1. ZrTi3Co2Si2 in No. 6: PET-OMat-S (machine-learned potential) (remark: without LO-TO splitting) highest-frequency Γ mode without LO–TO splitting 377 cm-1
2. W3MoS7Te in P3m1: GFN1-xTB (tight binding) (remark: doubtful: it relaxed to a cell whose proportions differ from the given one's by over 8%; without LO-TO splitting) highest-frequency Γ mode without LO–TO splitting 448 cm-1
3. Sc4Pt3In in No. 166: DFT-PBEsol (remark: without LO-TO splitting) highest-frequency Γ mode without LO–TO splitting 248 cm-1
4. Ba2CoZnO2S2 in No. 156: CHGNet 0.3.0 (machine-learned potential) (remark: without LO-TO splitting) highest-frequency Γ mode without LO–TO splitting 548 cm-1